First-principles data

r²SCAN on HSE06 geometries run on zincblende GaAs (No. 216), O_As–v_Ga center, charge -1, spin 1/2, about Cs symmetry, nucleus: As with 4 Ga at 2.45 to 2.47 Å, 4.16 Å from the atom with the most spin, mean of 2 alike, the lower in isotropic coupling's size of 2 such (remark: the isotropic part lacks core polarization; in a test radical the isotropic part was over 25% off the all-electron value) finished: ⁷⁵As isotropic hfcc = 9.71 MHz, ⁷⁵As anisotropic HFCC (A∥ − A_iso)/2 = 8.76 MHz